Calculated properties

| Compound | Symmetry | System | Method | Calculated smallest direct gap [eV] |
|---|---|---|---|---|
| TiSi2O6 | C222 | under biaxial strain of +3% in the (001) plane | r²SCAN | 4.520 |